Calculated properties

HSE06 gives ordered MgS₀.₂₅Se₀.₂₅Te₀.₅ in Cm, no. 8 a ρ of 3.336 g/cm³, an average nearest-neighbor distance of 2.574 Å, an a-axis length of 14.44 Å, a b of 4.327 Å, a unit-cell edge length c of 7.498 Å and a β angle of the conventional unit cell of 100.0 °.
r2SCAN gives Cu₂Ag₂Al in I4/mmm, no. 139 a ρ of 8.557 g/cm³, an average nearest-neighbor distance of 2.591 Å, an a-axis length of 2.942 Å, a unit-cell edge length c of 16.59 Å and an average distance from the Cu site to its 13 nearest neighbors of 2.729 Å.
r2SCAN predicts that ordered MgS₀.₂₅Se₀.₇₅ in Pm-3m, no. 221 (ε_[001] = -1.5%, uniaxial) has a ρ of 3.892 g/cm³, an average nearest-neighbor distance of 2.660 Å, a shortest Mg–neighbor distance in the first coordination shell of 2.660 Å, a maximum distance from Mg to its first-shell neighbors of 2.710 Å and a mean ε_trans of 0.358 %.
r2SCAN gives ordered Si₀.₅Ge₀.₅ in Pnnm, no. 58 a ρ of 3.926 g/cm³, an average nearest-neighbor distance of 2.368 Å, an a-axis length of 6.455 Å, a b of 6.748 Å, a unit-cell edge length c of 3.912 Å and an avg. 1NN shell distance (Ge site) of 2.397 Å.